crystal  space group  theory  remark  ΔE_mix vs. P4/mmm RbAlHf₂O₆ and P4/mmm RbAlHf₂S₆ [meV atom⁻¹]
RbAlHf2S4O2  Cmmm  PBE  doubtful: the cell and its end members may not have kept one structure  -2.256